{"compound": "MgNb₂O₆ (100) on Ta₃N₅ (110)", "method": "r2SCAN+rVV10", "W_sep [J/m²]": 1.47, "shortest interfacial contact distance [Å]": 2.11, "interfacial dipole energy [eV]": -1.51}
{"compound": "Y₃TaO₇ (100) on HfSe₃ (001)", "method": "r2SCAN+rVV10", "W_sep [J/m²]": 0.355, "shortest interfacial contact distance [Å]": 3.03, "interfacial dipole energy [eV]": -0.00292}
{"compound": "InGa₃N₄ (010) [wurtzite (11-20)] on ZnO (112̄0)", "method": "r2SCAN+rVV10", "W_sep [J/m²]": 3.34, "shortest interfacial contact distance [Å]": 1.93, "interfacial dipole energy [eV]": -0.0412}
{"compound": "GaSb (110) on InGaSb₂ (100) [zincblende (110)]", "method": "r2SCAN+rVV10", "W_sep [J/m²]": 1.27, "shortest interfacial contact distance [Å]": 2.65, "interfacial dipole energy [eV]": -0.00846}
{"compound": "ZrPtGe (001) on NaCl (100), coincidence cell 2", "method": "r2SCAN+rVV10", "remark": "this method failed a lab check: work of separation", "W_sep [J/m²]": 0.596}
{"compound": "CaF₂ (111) on BaMg₂As₂ (0001)", "method": "r2SCAN+rVV10", "W_sep [J/m²]": 0.550, "shortest interfacial contact distance [Å]": 1.94, "interfacial dipole energy [eV]": -0.477}
{"compound": "BAs (110) on OsSi (110)", "method": "r2SCAN+rVV10", "W_sep [J/m²]": 2.50, "shortest interfacial contact distance [Å]": 1.99, "interfacial dipole energy [eV]": -0.779}
{"compound": "Fm-3m CaSe(100) on P63/mmc YCuO2(11-20)", "method": "r2SCAN+rVV10", "W_sep [J/m²]": 0.983, "shortest interfacial contact distance [Å]": 2.48, "interfacial dipole energy [eV]": 1.29}
{"compound": "stack of two AgTe monolayers", "method": "r2SCAN+rVV10", "remark": "this method failed a lab check: work of separation", "work of separation W_sep [J/m²]": 0.375}
{"compound": "Au (111) on CaSb₂O₆ (112̄0)", "method": "r2SCAN+rVV10", "remark": "this method failed a lab check: work of separation", "W_sep [J/m²]": 1.14}
{"compound": "VN (100) on LiF (100)", "method": "r2SCAN+rVV10", "remark": "this method failed a lab check: work of separation", "W_sep [J/m²]": 1.14}
{"compound": "Fm-3m BaF2(111) on Fm-3m CeO2(111)", "method": "r2SCAN+rVV10", "W_sep [J/m²]": 0.513, "shortest interfacial contact distance [Å]": 2.28, "interfacial dipole energy [eV]": -0.766}
{"compound": "CaF₂ (111) on GaAs (111)B, coincidence cell 2", "method": "r2SCAN+rVV10", "W_sep [J/m²]": 0.545, "shortest interfacial contact distance [Å]": 1.88, "interfacial dipole energy [eV]": -0.562}
{"compound": "Ag (111) on CaGa₄O₇ (110)", "method": "r2SCAN+rVV10", "remark": "this method failed a lab check: work of separation", "W_sep [J/m²]": 1.14}
{"compound": "Hf₃Te₂ (001) on MgO (100)", "method": "r2SCAN+rVV10", "remark": "this method failed a lab check: work of separation", "W_sep [J/m²]": 0.355}
{"compound": "LiF (100) on La₂TiO₅ (100)", "method": "r2SCAN+rVV10", "W_sep [J/m²]": 0.653, "shortest interfacial contact distance [Å]": 1.87, "interfacial dipole energy [eV]": -0.604}
{"compound": "Ni₃Sn₄ (100) on Mn₂Au (103)", "method": "r2SCAN+rVV10", "W_sep [J/m²]": 2.68, "shortest interfacial contact distance [Å]": 2.35, "Φ(Ni₃Sn₄) − Φ(Mn₂Au) [eV]": -0.0685}
{"compound": "DyNiSb (100) on cubic SrZrO₃ (100)", "method": "r2SCAN+rVV10", "W_sep [J/m²]": 1.59, "shortest interfacial contact distance [Å]": 1.91, "interfacial dipole energy [eV]": 1.50}
{"compound": "Ba₃Nb₂O₈ (0001) on ZnGa₂O₄ (111)", "method": "r2SCAN+rVV10", "W_sep [J/m²]": 2.19, "shortest interfacial contact distance [Å]": 1.92, "interfacial dipole energy [eV]": -2.40}
{"compound": "interface between W (110) and HfN (110)", "method": "r2SCAN+rVV10", "W_sep [J/m²]": 4.34, "work of adhesion (limited to the metal's work of cohesion) [J/m²]": 4.34, "wetting angle [°]": 83.7, "equilibrium interface separation deq [Å]": 2.23}
{"compound": "interface between Os (0001) and Y₂SiO₅ (1̄11)", "method": "r2SCAN+rVV10", "remark": "this method failed a lab check: a work of adhesion's change between two substrates", "W_sep [J/m²]": 1.29, "work of adhesion (limited to the metal's work of cohesion) [J/m²]": 1.29, "wetting angle [°]": 130}
{"compound": "CaO₂H₂ (0001) on ZrS₂ (0001)", "method": "r2SCAN+rVV10", "W_sep [J/m²]": 0.271, "shortest interfacial contact distance [Å]": 2.82, "interfacial dipole energy [eV]": -0.460}
{"compound": "interface between Nb (110) and SrO-ended SrTiO₃ (001)", "method": "r2SCAN+rVV10", "remark": "this method failed a lab check: a work of adhesion's change between two substrates", "W_sep [J/m²]": 1.25, "work of adhesion (limited to the metal's work of cohesion) [J/m²]": 1.25, "wetting angle [°]": 120}
{"compound": "RbF (100) on rhombohedral BaTiO₃ (112̄0)", "method": "r2SCAN+rVV10", "W_sep [J/m²]": 0.394, "shortest interfacial contact distance [Å]": 2.59, "interfacial dipole energy [eV]": -1.95}
{"compound": "MgAl₂O₄ (110) on tetragonal BaTiO₃ (110)", "method": "r2SCAN+rVV10", "W_sep [J/m²]": 2.73, "shortest interfacial contact distance [Å]": 1.83, "interfacial dipole energy [eV]": 0.524}
{"compound": "BaSi₂O₅ (100) on AlP (111)A", "method": "r2SCAN+rVV10", "W_sep [J/m²]": 0.671, "shortest interfacial contact distance [Å]": 1.86, "interfacial dipole energy [eV]": -2.99}
{"compound": "SrSnO₃ (001) on CuInSe₂ (110)", "method": "r2SCAN+rVV10", "W_sep [J/m²]": 1.20, "shortest interfacial contact distance [Å]": 1.96, "interfacial dipole energy [eV]": -0.533}
{"compound": "BaGeF₆ (011̄2) on BaSnF₆ (011̄2), coincidence cell 4", "method": "r2SCAN+rVV10", "W_sep [J/m²]": 1.18, "shortest interfacial contact distance [Å]": 2.73, "interfacial dipole energy [eV]": 0.0153}
{"compound": "P63/mmc Hf3Al3C5(0001) on Fm-3m CaS(100), fit 2", "method": "r2SCAN+rVV10", "remark": "this method failed a lab check: work of separation", "W_sep [J/m²]": 0.868}
{"compound": "Li (100) on HfB₁₂ (100)", "method": "r2SCAN+rVV10", "W_sep [J/m²]": 3.11, "shortest interfacial contact distance [Å]": 1.97, "Φ(Li) − Φ(HfB₁₂) [eV]": -1.69}
{"compound": "Pm-3n Nb3Pt(100) on Pna21 ZnSiN2(010)", "method": "r2SCAN+rVV10", "remark": "this method failed a lab check: work of separation", "W_sep [J/m²]": 3.45}
{"compound": "Fd-3m Si(100) on P63mc ZnO(11-20)", "method": "r2SCAN+rVV10", "W_sep [J/m²]": 1.94, "shortest interfacial contact distance [Å]": 1.71, "interfacial dipole energy [eV]": 0.491}